{"compound": "F adsorbed on clean W(100), coverage 15.0 nm⁻²", "system": "reaction 1/2 F2(g) → F(surface), simulation cell with a 0.80 nm² cross-section parallel to the surface", "method": "RPBE//r2SCAN+rVV10", "remark": "r2SCAN+rVV10 missed its lab check; r2SCAN+rVV10's magnetism here may be an artefact", "mean energy of reaction for building up this coverage from zero [eV]": -3.79, "avg. reaction energy, initial coverage 10.0 nm⁻², final coverage as stated [eV]": -2.83}